First-principles data

Br2 Cl2 Cs1 Cu2 Tl1 [C2] by PET-OMAD-S (machine-learned potential) -> highest zone-centre vibration of the computed cell 388.8 cm⁻¹, energy of mixing from CsTlCu2Cl4 and CsTlCu2Br4 in the I222 structure 2.198 meV/atom
Cd2Sn2As2BiSb [C2] by r²SCAN -> highest zone-centre vibration of the computed cell 201.7 cm⁻¹, energy of mixing from CdSnAsSb and CdSnAsBi in the I212121 structure 0.638 meV/atom